Calculated properties

ordered Ge<sub>1.5</sub>Sn<sub>1.5</sub>PN<sub>3</sub> in P-6 / PET-MAD-S 1.6 (machine-learned potential) (remark: doubtful: the cell and its end members may not have kept one structure) / enthalpy of mixing ΔH<sub>mix</sub> from the P-6 end members Ge<sub>3</sub>Sn<sub>3</sub>N<sub>8</sub> and Ge<sub>3</sub>Sn<sub>3</sub>P<sub>8</sub> 117.0 meV per atom